DFT results

ZnZr6N4 (space group Cmcm), interstitial Ni by r²SCAN → binding energy for single-Ni insertion -2.81 eV, volume change on inserting one Ni atom 13.2 Å^3, change in the cell's net magnetic moment due to a single nickel interstitial 0.00 μ_B
In5Te (space group Cm) by r²SCAN → average volume per atom 29 Å^3/atom
2H-AuAlO2 (space group P63/mmc) by r2SCAN, without spin-orbit coupling, over all directions → average electron effective mass 0.59 m_0
FeBi2NaO6 (space group P2_1, no. 4) by r2SCAN+U → average volume per atom 13 Å^3/atom
Na3CuO2 (space group P42/mnm), neutral O vacancy by r²SCAN → vacancy-induced change in total magnetic moment 0.00 μ_B
V7MnCu8O32 (space group Cm, no. 8) by r2SCAN+U+rVV10 → formation energy from the elements -1.4 eV/atom
calcium indate (CaIn2O4) (space group Fd-3m, no. 227) by r2SCAN+rVV10 → formation energy from the elements -2.3 eV/atom
FeCaC (space group P4/nmm, no. 129) by r2SCAN+rVV10 → mass density 3.73 g/cm^3, energy relative to the most stable decomposition products 167 meV/atom, crystal binding energy relative to isolated atoms 4.95 eV/atom, N(E_F) 0.36 per eV per atom
Sn2AlCo2(0001) slab (space group P-3m1, no. 164), spin-paired calculation by r²SCAN → work function φ 4.4 eV
Cd4TeSe3 (space group Pmm2), Sb on Te's site by the study of a defect (r2SCAN+rVV10, along one configuration coordinate) → FWHM of the defect emission band at 300 K 0.27 eV, Huang–Rhys parameter S of the defect center 14.2
Th3Sn2N2 (space group C2/m), (40-1) surface by r2SCAN+rVV10 → work function φ 3.8 eV
boron subarsenide (B6As) (space group R-3m, no. 166) by perturbation theory for the dielectric response (r2SCAN) → high-frequency dielectric constant ε_∞ used in the polaron model 7.40